Simulation summary

Q: What does r2SCAN+rVV10 give for a free-standing (100) slab of antipolar orthorhombic (Pbca) HfO$_{2}$ with 6 cation layers (Miller indices based on a 10.0 × 5.2 × 5.0 Å unit cell, replacement of 3 O with 2 N, 1 such per 26 Å² cell on each surface) (remark: not checked against measurements)?
A: The mean cation q$_{Bader}$ (cation layer 1 from the surface, two-face average) is 2.45 e, the mean cation q$_{Bader}$ (cation layer 2 from the surface, two-face average) is 2.56 e and the mean cation q$_{Bader}$ (cation layer 3 from the surface, two-face average) is 2.66 e.

Q: What does r2SCAN+rVV10 give for an unsupported (110) nanosheet comprising 6 cationic layers of t-Hf$_{0.5}$Zr$_{0.5}$O$_{2}$ (P42/nmc) (indices based on a 3.6 × 3.6 × 5.2 Å unit cell, alternating Hf/Zr layers, 2 NH substituted for O per 26 Å² on each side) (remark: not checked against measurements; it may have no barrier to the lower form; only metastable)?
A: The mean cation q$_{Bader}$ (cation layer 1 from the surface, two-face average) is 2.52 e, the mean cation q$_{Bader}$ (cation layer 2 from the surface, two-face average) is 2.64 e and the mean cation q$_{Bader}$ (cation layer 3 from the surface, two-face average) is 2.68 e.